Calculated properties

When Rb2ZnTe2 in Ibam is calculated with r2SCAN+rVV10, the hole mass (along a) is 1.3 m_e, the hole mass (along c) is 2.9 m_e and the hole mass (along b) is 3.6 m_e.
When FeGeSbO6 in P42nm is calculated with r2SCAN+U, the hole mass (in the ab plane) is 1.5 m_e and the hole mass (along c) is 2.1 m_e.
When C7H3Br2N in C2/m is calculated with r2SCAN+rVV10, the hole mass (at 19° from [101]) is 5.2 m_e, the hole mass (along b) is 6.7 m_e and the hole mass (at 20° from c) is 9.8 m_e.
When KYO2 in R-3m is calculated with r2SCAN meta-GGA, the hole mass (in the ab plane) is 1.7 m_e and the hole mass (along c) is 6.5 m_e.
We ran r2SCAN+rVV10 on Sc2PoS2 in Immm and found that its hole mass (along a) is 0.12 m_e, its hole mass (along c) is 0.54 m_e and its hole mass (along b) is 0.84 m_e.
When K2CdSnBr6 in R3 is calculated with r2SCAN+rVV10, the hole mass (in the ab plane) is 1.0 m_e and the hole mass (along c) is 0.87 m_e.
When Cs3Mn2SnBr9 in P-3m1 is calculated with r2SCAN+U+rVV10, the hole mass (in the ab plane) is 0.81 m_e and the hole mass (along c) is 8.3 m_e.
We ran r2SCAN+rVV10 on K2LiIrCl6 in P-3m1 and found that its hole mass (in the ab plane) is 3.2 m_e and its hole mass (along c) is 2.4 m_e.